DFT results

Ag2 In1 Zn1 (I4/mmm) was studied in r2SCAN+D4+SOC, where its D(E) averaged from about 0.4 eV below to about 0.4 eV above E$_{F}$ equals 0.275 states/eV per atom.
Within AM05, a strontium atom occupying a potassium lattice site ($\mathrm{Sr_{K}}$) (6-fold site) in K4 P2 Pt1 (R$\bar{3}$m) (on 1 of 16 sublattice sites) (remark: doubtful: a missing or small moment may come from starting with too little spin, or none) is found to have a D(E) averaged from about 0.4 eV below to about 0.4 eV above E$_{F}$ of 0.636 states/eV per atom.
An aluminum atom occupying a silicon lattice site ($\mathrm{Al_{Si}}$) in Hf2 Ir1 Si2 (C2/m) (on 1 of 12 sublattice sites) was studied in r2SCAN+SOC, where its D(E) averaged from about 0.4 eV below to about 0.4 eV above E$_{F}$ equals 0.328 states/eV per atom.
Within r²SCAN, Ti4Pd5Zn (P4/mmm) is found to have a D(E) averaged from about 0.4 eV below to about 0.4 eV above E$_{F}$ of 0.986 states/eV per atom.
Within HISS, Al1 Co2 Mn1 (Fm$\bar{3}$m) is found to have a D(E) averaged from about 0.4 eV below to about 0.4 eV above E$_{F}$ of 0.571 states/eV per atom, a spin polarisation in the vicinity of the Fermi level of -58.57 % and a largest on-site spin moment of 3.672 μB.
A neutral molybdenum monovacancy ($\mathrm{V_{Mo}}$) (next to 4 Al, 2 Cu and 8 Mo) in Al2 Cu1 Mo5 (P$\bar{4}$m2) (supercell of 32 atoms) was studied in PBEsol, where its D(E) averaged from about 0.4 eV below to about 0.4 eV above E$_{F}$ equals 0.641 states/eV per atom.
In1 S1 Sc3 (R$\bar{3}$m) was studied in LDA, where its D(E) averaged from about 0.4 eV below to about 0.4 eV above E$_{F}$ equals 0.620 states/eV per atom.
A gold atom occupying a platinum lattice site ($\mathrm{Au_{Pt}}$) (site 1 of 4) in In2 Pt9 Zn1 (P4/mmm) (on 1 of 18 sublattice sites) was studied in WC, where its D(E) averaged from about 0.4 eV below to about 0.4 eV above E$_{F}$ equals 0.700 states/eV per atom.
A neutral phosphorus monovacancy ($\mathrm{V_{P}}$) (4-fold site) in Ca2 P3 Pt7 Zn1 (I$\bar{4}$m2) (supercell of 26 atoms) was studied in r²SCAN, where its D(E) averaged from about 0.4 eV below to about 0.4 eV above E$_{F}$ equals 0.319 states/eV per atom.
Within LDA, Hf3 N7 Nb1 Zr3 (Cm) is found to have a D(E) averaged from about 0.4 eV below to about 0.4 eV above E$_{F}$ of 0.323 states/eV per atom.
Within PBEsol, neutral carbon on the sulfur site ($\mathrm{C_{S}}$) in C2 Nb4 S1 Sn1 (P$\bar{6}$m2) (supercell of 32 atoms) is found to have a D(E) averaged from about 0.4 eV below to about 0.4 eV above E$_{F}$ of 0.451 states/eV per atom.
Within SCAN, Ca3 Ga3 Pd1 Sn2 (P$\bar{6}$2m) is found to have a D(E) averaged from about 0.4 eV below to about 0.4 eV above E$_{F}$ of 0.379 states/eV per atom.
Within r²SCAN, a neutral Ru vacancy (next to 6 Ru and 8 Ti) in Ti5Ru8Al3 (P2/m) (32-atom cell) is found to have a D(E) averaged from about 0.4 eV below to about 0.4 eV above E$_{F}$ of 0.470 states/eV per atom.
Bi substituting for Si (4-fold site) in Y2Ni4AlSi3 (C222) (1 in 9) was studied in LDA, where its D(E) averaged from about 0.4 eV below to about 0.4 eV above E$_{F}$ equals 0.585 states/eV per atom.
A neutral barium monovacancy ($\mathrm{V_{Ba}}$) in Ba1 Pt1 Sr1 (P3m1) (supercell of 27 atoms) was studied in r²SCAN, where its D(E) averaged from about 0.4 eV below to about 0.4 eV above E$_{F}$ equals 0.492 states/eV per atom.
Within r²SCAN, a neutral Pt interstitial in PdPtGe (P63mc) (36-atom cell) is found to have a D(E) averaged from about 0.4 eV below to about 0.4 eV above E$_{F}$ of 0.335 states/eV per atom.
Within OFR2, Au1 Ca2 Cu1 P2 (P$\bar{6}$m2) (remark: doubtful: the average over energy may be far from the value at the Fermi level itself, and can even change the other way) is found to have a D(E) averaged from about 0.4 eV below to about 0.4 eV above E$_{F}$ of 0.238 states/eV per atom.
Y2Co4GaGe3 (P-4m2) was studied in r²SCAN, where its D(E) averaged from about 0.4 eV below to about 0.4 eV above E$_{F}$ equals 0.732 states/eV per atom.
Cr2 Mn3 Ta1 (Cmmm) was studied in r²SCAN (remark: doubtful), where its D(E) averaged from about 0.4 eV below to about 0.4 eV above E$_{F}$ equals 0.606 states/eV per atom, its spin polarisation in the vicinity of the Fermi level equals 15.71 %, its largest on-site spin moment equals 3.481 μB and its ΔE$_{mix}$ vs. Cmmm TaCr$_{5}$ and Cmmm TaMn$_{5}$ equals -136.7 meV/atom.
A neutral fluorine monovacancy ($\mathrm{V_{F}}$) in F6 Rh1 Sr1 (R$\bar{3}$m) (supercell of 24 atoms) was studied in r²SCAN (remark: doubtful: the cells may differ in a second way, such as a distortion that only some of them made, so their differences needn't come from the stated change), where its D(E) averaged from about 0.4 eV below to about 0.4 eV above E$_{F}$ equals 0.297 states/eV per atom and its spin polarisation in the vicinity of the Fermi level equals -68.33 %.
Within r2SCAN+rVV10+SOC, neutral copper on the aluminum site ($\mathrm{Cu_{Al}}$) in Al2 Cu1 Ir1 (Fm$\bar{3}$m) (supercell of 32 atoms) is found to have a D(E) averaged from about 0.4 eV below to about 0.4 eV above E$_{F}$ of 0.353 states/eV per atom.
Within PBEsol, ZnAl (P4/nmm) (remark: doubtful) is found to have a D(E) averaged from about 0.4 eV below to about 0.4 eV above E$_{F}$ of 0.341 states/eV per atom.
Within GAM, an arsenic atom occupying a bismuth lattice site ($\mathrm{As_{Bi}}$) in Bi2 Fe1 O6 (P4$_{2}$/mnm) (on 1 of 8 sublattice sites) is found to have a D(E) averaged from about 0.4 eV below to about 0.4 eV above E$_{F}$ of 0.158 states/eV per atom, a spin polarisation in the vicinity of the Fermi level of -38.15 %, a total spin moment m$_{s}$ of the cell of 16.86 μB and a largest on-site spin moment of 3.881 μB.
Neutral molybdenum on the tungsten site ($\mathrm{Mo_{W}}$) in Mo2 Nb1 W1 (Fm$\bar{3}$m) (supercell of 32 atoms) was studied in PBEsol, where its D(E) averaged from about 0.4 eV below to about 0.4 eV above E$_{F}$ equals 0.500 states/eV per atom.
An antimony atom occupying a tellurium lattice site ($\mathrm{Sb_{Te}}$) in Pt2 Se5 Ta1 Te1 (Cm) (on 1 of 6 sublattice sites) was studied in r2SCAN+D3(BJ) (remark: doubtful: the cells may differ in a second way, such as a distortion that only some of them made, so their differences needn't come from the stated change), where its D(E) averaged from about 0.4 eV below to about 0.4 eV above E$_{F}$ equals 0.206 states/eV per atom.
Within r²SCAN, Si substituting for C (next to 6 Zr) in YZr3C2S2 (P3m1) (1 in 8) is found to have a D(E) averaged from about 0.4 eV below to about 0.4 eV above E$_{F}$ of 0.312 states/eV per atom.
Within HSE06, a hafnium atom occupying a copper lattice site ($\mathrm{Hf_{Cu}}$) in Ba2 Cu1 O3 (Immm) (on 1 of 5 sublattice sites) is found to have a D(E) averaged from about 0.4 eV below to about 0.4 eV above E$_{F}$ of 0.001 states/eV per atom.
Neutral sulfur on the selenium site ($\mathrm{S_{Se}}$) (site 1 of 2) in Mo3 S6 Se2 V1 (P3m1) (supercell of 36 atoms) was studied in r2SCAN+D3(BJ), where its D(E) averaged from about 0.4 eV below to about 0.4 eV above E$_{F}$ equals 0.124 states/eV per atom, its spin polarisation in the vicinity of the Fermi level equals -41.21 %, its total spin moment m$_{s}$ of the cell equals 2.829 μB and its largest on-site spin moment equals 0.946 μB.
Within HSE06, neutral nitrogen in an interstitial position ($\mathrm{N_{i}}$) in Ir1 Mg3 Pt2 Y3 (P31m) (supercell of 27 atoms) is found to have a D(E) averaged from about 0.4 eV below to about 0.4 eV above E$_{F}$ of 0.460 states/eV per atom.
A neutral O vacancy in SrRuAlO6 (P312) (27-atom cell) was studied in PBEsol, where its D(E) averaged from about 0.4 eV below to about 0.4 eV above E$_{F}$ equals 0.372 states/eV per atom, its spin polarisation in the vicinity of the Fermi level equals 43.89 %, its total spin moment m$_{s}$ of the cell equals 4.96 μB and its largest on-site spin moment equals 0.849 μB.
Within PBEsol, La2 Ni3 Pt1 Si4 (P$\bar{4}$m2) is found to have a D(E) averaged from about 0.4 eV below to about 0.4 eV above E$_{F}$ of 0.560 states/eV per atom.
An arsenic atom occupying a tin lattice site ($\mathrm{As_{Sn}}$) in Fe2 O6 Sn1 Tl1 (R3) (on 1 of 4 sublattice sites) was studied in vdW-DF (remark: doubtful: the cells may differ in a second way, such as a distortion that only some of them made, so their differences needn't come from the stated change), where its D(E) averaged from about 0.4 eV below to about 0.4 eV above E$_{F}$ equals 0.415 states/eV per atom, its spin polarisation in the vicinity of the Fermi level equals -18.61 % and its total spin moment m$_{s}$ of the cell equals 1.34 μB.